Simulation summary

With r2SCAN, we obtain for SrMg3Ag2 (space group P6/mmm, No. 191) an electrons per atom (filled shells, Ag 4d) of 9.9 and a band centre from the Fermi level (filled shells, Ag 4d) of -5.22 eV.